crystal & symmetry & system & method & result \\
\hline
RbPaSe3 & No. 194 & - & HSE06 & computed minimum direct energy gap 1.29 eV; computed band gap in the presence of spin-orbit coupling 1.28 eV \\
CrVO4 & Cmmm & - & r2SCAN+U & energy gain of the FM state over the most stable alternative spin configuration 17.1 meV per magnetic atom \\
Ni2MnF6 & No. 136 & double counting: following, kelvin: 600 & PBEsol+DMFT at 600 K & share of the density of states projected onto magnetic ions at the poorer gap edge in dynamical mean-field theory (0 if there is no gap or a wide band sets it) 0.0 % \\
ScNb3S6 & No. 182 & - & r2SCAN & bulk modulus B 94 GPa \\